Computed values

According to r²SCAN with independent particles and HSE06's gap, Ca4AsCl5 [P-3m1] has a high-frequency dielectric constant ε∞ in the independent-particle approximation of 3.53, an Abbe value of 11.6, a spread in the absorption edge across light polarizations of 0.01 eV, a theoretical maximum solar cell efficiency for a film 500 nm thick of 3.4 % and an absorption coefficient at 589 nm of 0.00 per μm.

At the an independent-particle absorption spectrum (r²SCAN, shifted to HSE06's gap) level, Sc2Hf2O7 [Amm2] shows a high-frequency dielectric constant ε∞ in the independent-particle approximation of 4.26, a spread in the absorption edge across light polarizations of 0.20 eV, an absorption coefficient at 589 nm of 0.00 per μm, a Δn at 589 nm of 0.033 and a theoretical energy of the absorption threshold above the fundamental gap of 0.33 eV.